Simulation summary

Mg2SnO4 (P4122) by DFT (r2SCAN) => electron density-of-states effective mass 0.35 m0, CB effective density of states at 300 K 5.1e+18 cm⁻³, spacing of the two lowest CBs 1.94 eV, effective mass of holes 2.7 m0, valence-band density-of-states effective mass 5.3 m0, valence band effective density of states Nv at 300 K 3.1e+20 cm⁻³
Na2CaNpCl8 (P2/m, #10) by r2SCAN+rVV10 => electron density-of-states effective mass 11 m0, CB effective density of states at 300 K 8.7e+20 cm⁻³, energy of the next same-spin conduction band above the lowest conduction band 0.00 eV, energy separation to the opposite-spin conduction band minimum 0.55 eV, effective mass of holes 16 m0, valence-band density-of-states effective mass 7.7 m0